Within LC-ωPBE-D3(BJ)/SMD//B3LYP-D4, the aqueous cleavage of the Ti-O bond of Ti(OH)3-OSi(OH)3 (a cluster model of a silicate of Ti) by HF with H3O⁺ (3 further explicit waters, etchant at 1 mol/L, its parts already together, a path on which the metal first binds the new group) (remark: this method missed its lab check; in ωB97M-V/SMD it lies below a neighboring minimum, so is no barrier from that side; includes the metal's uptake of water; the metal may hold too few waters; forms with a further bridge, which can be much lower, were left out) is found to have a ΔG‡(TS1) vs. separated reactants (Ti–F formation + H transfer, 25 °C) of -4.6 kJ mol⁻¹.
the aqueous cleavage of the Zr-O bond of Zr(OH)3-OZr(OH)3 (a cluster model of ZrO2) by HO2⁻ (keeping its O-O bond) (3 further explicit waters, etchant at 1 mol/L, a path on which the metal first binds the new group) was studied in r2SCAN-D4/SMD//B3LYP-D4 (remark: this method missed its lab check; no saddle was found, so a constrained structure stands in for it; includes the metal's uptake of water; the metal may hold too few waters; forms with a further bridge, which can be much lower, were left out), where its activation free energy from the separated reactants to the first transition state (Zr–O bond formation) at 25 °C equals -65.3 kJ mol⁻¹.
Within ωB97M-V/SMD//B3LYP-D4, the Si–H bond-breaking reaction of the model silicon cluster SiH(SiH<sub>3</sub>)<sub>2</sub>-H with water in the aqueous phase (microsolvated by 4 additional waters, in pure water, associative channel) (remark: this method missed its lab check; in ωB97M-V/SMD it lies below a neighboring minimum, so is no barrier from that side) is found to have a Gibbs energy change at 25 °C on going from the separated reactants to transition state 1 (Si-O formation accompanied by 2 H transfers) of 116.4 kJ mol⁻¹.
Within r2SCAN-D4/SMD//B3LYP-D4, aqueous Si–H oxidation of SiF<sub>3</sub>-H with H<sub>2</sub>O<sub>2</sub> as the oxidant (multistep oxidation in 1 M etchant with 3 extra explicit solvent waters) (remark: this method missed its lab check; no saddle was found, so a constrained structure stands in for it; in ωB97M-V/SMD it lies below a neighboring minimum, so is no barrier from that side) is found to have a ΔG‡(TS1) vs. separated reactants (Si–O formation + H transfer, 25 °C) of 21.6 kJ mol⁻¹.